| Crystal | Symmetry | System | Method | Remark | Isotropic ⁷⁹Br hyperfine coupling a [MHz] | Axial ⁷⁹Br hyperfine coupling b (A∥ = a + 2b) [MHz] |
|---|---|---|---|---|---|---|
| monoclinic HfO2 | P21/c | Br on O's site, charge +2, spin 1/2, on the O site with 3 Hf at a mean 2.08 Å, about C1 symmetry, nucleus: Br with 2 O at 2.34 to 2.55 Å and 4 Hf at 2.52 to 3.00 Å, part of the defect, 2.34 Å from the atom with the most spin | r²SCAN on HSE06 geometries | this charge is never the stable one; the isotropic part lacks core polarization; in a test radical the isotropic part was over 25% off the all-electron value | 237 | 299 |